With N12, we obtain for MnPt<sub>2</sub>Pd<sub>8</sub> (#12) (spins ferromagnetic) (remark: doubtful: it includes the strain energy of another functional's geometry) a formation energy of -0.08 eV/atom.

Calculations on Hg<sub>3</sub>Zn<sub>4</sub>S<sub>5</sub>Se<sub>2</sub> (#160) with DFT-PBEsol yield a computed band gap of 0.00 eV.

With DFT-r2SCAN, we obtain for AlCo<sub>2</sub> (#227) a magnetic moment of 1.11 μB/atom.

With HSE03, we obtain for Ca6In2O (Fm-3m) (+2% biaxial strain in the (110) plane, other dimensions held) a density of states within about 0.2 eV of the Fermi level of 0.928 states/eV per atom, an energy relative to the unstrained cell of 5.802 meV/atom and a mean in-plane stress, positive in tension of 1.598 GPa.

Calculations on RuAsSe (#14) with DFT-HSE06 yield a mean distance from the Ru site to its 6 nearest neighbours of 2.451 Å.

With DFT-PBEsol, we obtain for Co<sub>2</sub>ZnGa (#139) a volume of 11.8 Å³/atom.

With MACE-MPA-0 (machine-learned potential), we obtain for Co<sub>2</sub>Pd<sub>6</sub>Ni (#69) (+1.5% biaxial strain in the (001) plane, other dimensions held) an energy relative to the unstrained cell of 7.152 meV/atom and a mean in-plane stress, positive in tension of 5.189 GPa.

With LDA+U, we obtain for CaNi<sub>3</sub>SiGe<sub>3</sub>O<sub>12</sub> (#148) a largest spin moment on one atom of 1.722 μB.

Calculations on W4S3Se5 (Pm) (+0.8% biaxial strain in the (001) plane) with HSE06@PBE yield a computed band gap of 1.35 eV.

With WC, we obtain for CuAsN2 (P1) a density of states within about 0.4 eV of the Fermi level of 0.444 states/eV per atom.

With vdW-DF3-opt1, we obtain for Ti<sub>3</sub>Ni<sub>4</sub>Ge<sub>4</sub> (#71) (-1% biaxial strain in the (001) plane) a volume of 13.4 Å³/atom.

Calculations on Li2MnCl4 (I-4) with sX-LDA yield a computed band gap of 5.53 eV.

Calculations on HgMn<sub>3</sub>Se<sub>3</sub>Te (#156) (spins alternating (11-20) planes) with DFT (LDA) (remark: doubtful: it includes the strain energy of another functional's geometry) yield an energy relative to the ferromagnetic start of -173.6 meV per Mn atom.

With MACE-MPA-0 (machine-learned potential), we obtain for LaCuGe (P-6m2) (-0.75% biaxial strain in the (0001) plane) an energy relative to the unstrained cell of 0.932 meV/atom and a mean in-plane stress, positive in tension of -0.886 GPa.

Calculations on CsNa<sub>2</sub>AsSe<sub>4</sub> (#121) with DFT-r2SCAN yield a bulk modulus of 20 GPa.

Calculations on AgCuIn<sub>2</sub>Bi<sub>4</sub> (#156) with MS-B86bl (remark: doubtful: it includes the strain energy of another functional's geometry) yield a formation energy of 0.07 eV/atom.